Computed values

Task: estimate the r²SCAN result for Hf3Ti2Rh3 in Immm, orthorhombic.
Answer: max. atomic-sphere spin moment m_s 0.60 μ_B

Task: estimate the r²SCAN+rVV10 result for C6H16Cl4MnN2 in P2_1/m, monoclinic.
Answer: max. atomic-sphere spin moment m_s 4.23 μ_B

Q: What does r²SCAN+U give for MgV4O10 in Pmm2?
A: The max. atomic-sphere spin moment m_s is 0.70 μ_B and the total energy of the lowest non-AM ordering minus that of the lowest AM ordering is -2.4 meV per magnetic atom.

Q: What does r²SCAN give for MgCoRuSn in F-43m, cubic?
A: The max. atomic-sphere spin moment m_s is 1.26 μ_B.

Q: What does r²SCAN+U give for AlTiW2O8 in P-1, triclinic?
A: The max. atomic-sphere spin moment m_s is 0.87 μ_B and the total energy of the lowest non-AM ordering minus that of the lowest AM ordering is -28 meV per magnetic atom.

Task: estimate the r²SCAN result for AmOF in R-3m, rhombohedral.
Answer: max. atomic-sphere spin moment m_s 5.41 μ_B

Q: What does r²SCAN+rVV10 give for NaV5Te8 in Cm, monoclinic?
A: The max. atomic-sphere spin moment m_s is 2.14 μ_B.

Q: What does r²SCAN give for NaAg3F6 in Amm2?
A: The max. atomic-sphere spin moment m_s is 0.45 μ_B.

Q: What does r²SCAN+U give for KCu2H3S2O10 in C2/m?
A: The max. atomic-sphere spin moment m_s is 0.75 μ_B, the mean spin splitting ⟨ΔE_s⟩ of the filled bands (topmost 1 eV) is 0.040 eV, the avg. spin splitting (CBM to CBM + 1 eV) is 0.009 eV and the total energy of the lowest non-AM ordering minus that of the lowest AM ordering is 0.1 meV per magnetic atom.

Task: estimate the r²SCAN result for β-LaNi5H7.
Answer: max. atomic-sphere spin moment m_s 0.36 μ_B, mean spin splitting ⟨ΔE_s⟩ of the filled bands (topmost 1 eV) 0.007 eV, avg. spin splitting (CBM to CBM + 1 eV) 0.007 eV, largest transport spin polarization 0.0 % and total energy of the lowest non-AM ordering minus that of the lowest AM ordering 0.8 meV per magnetic atom

Q: What does r²SCAN give for ZnCrIrO6 in P4_2nm, tetragonal?
A: The max. atomic-sphere spin moment m_s is 1.68 μ_B and the total energy of the lowest non-AM ordering minus that of the lowest AM ordering is -11 meV per magnetic atom.

Q: What does r²SCAN+U give for CuCoIrO6 in P-1, triclinic?
A: The max. atomic-sphere spin moment m_s is 0.68 μ_B and the total energy of the lowest non-AM ordering minus that of the lowest AM ordering is -19 meV per magnetic atom.

Task: estimate the r²SCAN+U result for KVF4 in Pna2_1, orthorhombic.
Answer: max. atomic-sphere spin moment m_s 1.50 μ_B, mean spin splitting ⟨ΔE_s⟩ of the filled bands (topmost 1 eV) 0.001 eV, avg. spin splitting (CBM to CBM + 1 eV) 0.00 eV and total energy of the lowest non-AM ordering minus that of the lowest AM ordering 0.0 meV per magnetic atom

Q: What does r²SCAN+rVV10 give for RbNiNpSe3 in P2_1/m, monoclinic?
A: The max. atomic-sphere spin moment m_s is 3.41 μ_B.

Q: What does r²SCAN give for Ca3CoIn3Sn2 in P-62m, hexagonal?
A: The max. atomic-sphere spin moment m_s is 1.36 μ_B.

Q: What does r²SCAN+U+rVV10 give for Rb3Ag2MnCl9 in P-3m1, trigonal?
A: The max. atomic-sphere spin moment m_s is 4.16 μ_B.

Q: What does r²SCAN+U give for FeTiF6 in C2?
A: The max. atomic-sphere spin moment m_s is 3.50 μ_B.

Q: What does r²SCAN+U give for Ba2Cu(AsO4)2 in P-1?
A: The max. atomic-sphere spin moment m_s is 0.69 μ_B.

Q: What does r²SCAN+U give for KFe(CO3)(PO4) in P2_1, monoclinic?
A: The max. atomic-sphere spin moment m_s is 3.82 μ_B and the total energy of the lowest non-AM ordering minus that of the lowest AM ordering is -8.4 meV per magnetic atom.

Q: What does r²SCAN+rVV10 give for C14H28Eu2N4O24 in P-1?
A: The max. atomic-sphere spin moment m_s is 5.97 μ_B.

Q: What does r²SCAN+U give for CuZn2SeO6 in C2/c, monoclinic?
A: The max. atomic-sphere spin moment m_s is 0.71 μ_B.

Q: What does r²SCAN give for ZnInCrSe4 in Imma?
A: The max. atomic-sphere spin moment m_s is 2.94 μ_B and the total energy of the lowest non-AM ordering minus that of the lowest AM ordering is -31 meV per magnetic atom.

Task: estimate the r²SCAN result for Ti5NiSn2 in Pm, monoclinic.
Answer: max. atomic-sphere spin moment m_s 0.82 μ_B

Q: What does r²SCAN+U give for MnTaO4 in C2/m, monoclinic?
A: The max. atomic-sphere spin moment m_s is 3.25 μ_B.